[SOGGA] Mg8Ga in I4/mmm, (001) surface, 4.4 Å film: mean density of states in a window of roughly ±0.2 eV centred on E_F = 0.736 states/eV per atom
[DFT-PBEsol] Ir2Co (110) surface in I4/mmm, 9.4-Å-thick slab: mean density of states in a window of roughly ±0.2 eV centred on E_F = 1.337 states/eV per atom, DOS spin polarization near E_F = -14.76 %, largest atomic spin magnetic moment = 1.229 μB
[r2SCAN+rVV10] Ga6AlN3P4 in R3m, neutral Al-on-Ga antisite (site 2 of 6), 42-atom cell, from the pure elements: defect formation enthalpy ΔH_f = -0.36 eV
[vdW-DF3-opt2] avogadrite (potassium tetrafluoroborate) in Pnma, (100) face, 8.6-Å-thick slab: ionization potential (IP) = 8.58 eV
[DFT-r2SCAN] Co4NiCu3 in R-3m, neutral vacancy on the copper sublattice, cell size N_atoms = 32: mean density of states in a window of roughly ±0.4 eV centred on E_F = 0.796 states/eV per atom, DOS spin polarization near E_F = -66.55 %, net spin magnetization integrated over the cell = 31.79 μB, largest atomic spin magnetic moment = 1.977 μB
[r2SCAN+SOC] Pd4AuSn in C2/m (remark: doubtful: it includes the strain energy of another functional's geometry): enthalpy of formation = -0.34 eV/atom
[LC-ωPBE] tetragonal lead(II) oxide, molybdenum substitutional on lead, 1/16 substitution (remark: doubtful): calculated widest band gap in the vicinity of the Fermi level = 4.232 eV; vs expt.: undoped PbO (α-PbO litharge, tetragonal, P4/nmm): band gap = 1.92 eV
[MACE-MPA-0 (machine-learned potential)] RbScS2O8 in P-3, neutral hydrogen interstitial, 36-atom supercell, elemental reference states: defect formation enthalpy ΔH_f = 2.24 eV
[DFT-PBEsol] Ca4Sn2N, slab model of the (001) surface, roughly 7 angstroms thick, using the ordered phase's crystallographic axes, outermost calcium atoms replaced by strontium: work function φ = 2.83 eV
[DFT-r2SCAN] Y5RuCu4 in P4/mmm: calculated band-gap energy = 0.00 eV
[DFT-r2SCAN] Ag4TeO5 (001) surface in I4/m, 7.8-Å-thick slab: surface energy γ = 0.71 J/m2
[DFT-r2SCAN] manganese tungstate in Cmcm, neutral native tungsten interstitial, 36-atom supercell, elemental reference states (remark: not the ground state): defect formation enthalpy ΔH_f = 5.17 eV
[DFT-HSE06] MgYPd4Sn2 in R-3m, (11-20) surface, 4.6 Å film (remark: doubtful: it includes the strain energy of another functional's geometry): surface energy γ = 0.95 J/m2
[DFT-PBEsol] Mg3Si2 in P4/mbm, neutral vacancy on the magnesium sublattice (4-fold site), cell size N_atoms = 40: mean density of states in a window of roughly ±0.4 eV centred on E_F = 0.277 states/eV per atom
[DFT-PBEsol] Hf6PtSn in Pm-3, Au substituting for Pt, 1 in 4: substitution energy = 0.76 eV
[SCAN+rVV10] K3H2F in Immm: electron effective mass = 0.68 m0
[DFT-r2SCAN] Sn3PbSe2Te2 in Imm2 (remark: doubtful: the cell and its end members may not have kept one structure): ΔE_mix vs. I41/amd Pb2SeTe and I41/amd Sn2SeTe = 1.894 meV per atom
[AM05] Ba2Zn6Sn3 in P31m, neutral vacancy on the zinc sublattice (7-fold site), 33-atom supercell, elemental reference states (remark: doubtful: it includes the strain energy of another functional's geometry): defect formation enthalpy ΔH_f = 0.73 eV
[DFT-PBEsol] B2 MgTb, manganese substitutional on magnesium, x_Mn = 6.25%: a = 3.739 Å, mean distance between the dopant and its 8 nearest neighbours = 3.085 Å, relative change in volume per atom = -1.978 %
[DFT-HSE06] La4InCl5 in P-1, neutral native chlorine interstitial, cell size N_atoms = 30: mean density of states in a window of roughly ±0.4 eV centred on E_F = 0.307 states/eV per atom
[DFT-HSE06] Au2Zn3Sn2 in P63/mmc: mean density of states in a window of roughly ±0.4 eV centred on E_F = 0.296 states/eV per atom
[DFT-HSE06] Cs2Rb2Cd4SbAs3 in I4mm: electron effective mass = 0.21 m0
[DFT (LDA)] 6H-zinc sulfide, neutral vacancy on the sulfur sublattice (site 2 of 3), supercell size: 36 atoms, chemical potential limit: Zn-rich (remark: doubtful: it includes the strain energy of another functional's geometry): defect formation enthalpy ΔH_f = 2.52 eV
[mBEEF] Ti6CN2 in P42/mnm (remark: doubtful: it includes the strain energy of another functional's geometry): enthalpy of formation = -1.17 eV/atom
[DFT-r2SCAN] Zn6S5Se in C2, neutral vacancy on the sulfur sublattice (site 3 of 3), 36-atom supercell, elemental reference states: defect formation enthalpy ΔH_f = 4.02 eV
[DSH] RaSr2S3 in P-3m1, neutral strontium antisite on the radium site, cell size N_atoms = 24: calculated widest band gap in the vicinity of the Fermi level = 4.177 eV, calculated electronic gap between occupied and empty levels = 4.177 eV
[mBEEF] cadmium iodide in P-3m1, nanosheet, 4L: electron effective mass = 0.52 m0
[SevenNet-l3i5 (machine-learned potential)] Sr2Ni3 in Cmce: average volume per atom = 20.7 Å3/atom
[PET-OMAD-S (machine-learned potential)] Sc6Al2N in Fm-3m: average volume per atom = 18.9 Å3/atom
[PET-OMat-S (machine-learned potential)] Ni3In in P63/mmc, niobium substitutional on indium, 1/6 substitution: substitution energy = -0.95 eV
[PBEsol+DMFT] TaVSi in P-62m: max. long-lived d moment (PM state) = 0.541 μB, highest instantaneous on-site magnetic moment of the d electrons = 1.912 μB, quasiparticle mass renormalization = 1.403
[DFT-PBEsol] Mg2HgZnSeS3 in Cm: longitudinal wave speed c_L in a polycrystal = 4.428 km s⁻¹, polycrystalline shear wave velocity = 2.111 km s⁻¹, θ_D from elastic constants = 248.2 K